Compound, Space group, Functional, Net moment [μB/atom]
K4Os2O9, C2, r2SCAN, 0.00
Pb2IrBr8, P-1, r2SCAN+rVV10, 0.00
V2CrB6, P6/mmm, r2SCAN, 0.17
UNp2O6, Immm, r2SCAN, 0.00
YTaFe2, P4/mmm, r2SCAN, 0.92
SrBiIn2O6, R3, r2SCAN, 0.00
Cu6MgOF11, P1, r2SCAN+U, 0.00
TlFe3(CO3)4, C2, r2SCAN+U, 0.00
NbFeP2, Pnma, r2SCAN, 0.46
RuIrF6, R-3, r2SCAN, 0.12
Pt2NiGa, I4/mmm, r2SCAN, 0.00
NbV2Al, Fm-3m, r2SCAN, 0.00